PBEsol at r²SCAN's lattice run on HfSiO4 (I41/amd), F on O's site next to P on Si's site, charge -4, C1 symmetry finished: P–O bond length at the defect = 1.675 Å, ⟨d(F–Hf)⟩ over 2 Hf neighbors of the defect F = 2.134 Å